Computed values

[r2SCAN] low cristobalite (silica), (001) facet, 10.6 Å thick film: surface energy = 2.22 J/m² [expt.: SiO2 (amorphous): mean surface energy = 0.27 J/m² (surface enthalpy)]
[PBEsol] Ni5O8 [C2/m], (100) facet, 4.5 Å thick film (remark: not the ground state): largest spin moment on one atom = 1.199 μB
[PBEsol] Mg5MnPt6 [Immm], (001) surface, 18.7 Å film: density of states within about 0.2 eV of the Fermi level = 0.344 states/eV per atom, spin polarisation near the Fermi level = -6.36 %, largest spin moment on one atom = 3.852 μB
[LDA] Li2BaAs2 [I4/mmm], neutral Li-on-As antisite, 45-atom cell, from the pure elements (remark: doubtful: it includes the strain energy of another functional's geometry): defect formation energy = 1.56 eV
[SevenNet-l3i5 (machine-learned potential)] ClHNiO [R3m]: volume = 13.2 Å³ per atom
[PBEsol+U] Ir3Y2Zn [R-3m], neutral Ir antisite on the Y site (IrY), supercell of 24 atoms: density of states within about 0.4 eV of the Fermi level = 0.822 states/eV per atom
[r2SCAN] Ge4Pd2Pt [P-1]: volume = 17.1 Å³ per atom
[HSE06] Ge2STe [P21/m], (100) facet, 5.8 Å thick film (remark: doubtful: the cell's symmetry or starting geometry may have kept it from a lower structure): surface energy = 0.07 J/m²